crystal  symmetry  case  theory  result
Ba2GaSbO6  Fm-3m, no. 225  -  HSE  V/N 13 Å³ per atom
anti-NiAs-type NbN  -  -  BLYP  density of states N(E) averaged over approximately EF ± 0.2 eV 0.219 states/eV per atom; mean Fermi velocity ⟨vF⟩ 4.099 10⁵ m/s
HfGeSeTe3  Cmc21  -  revPBE0  calculated smallest valence-to-conduction band gap at the same k-point 1.738 eV
potarite (PdHg)  P4/mmm  +4.5% shear strain between [100] and [001]  r²SCAN  lowest zone-center optical phonon frequency (negative if imaginary) 107.8 cm-1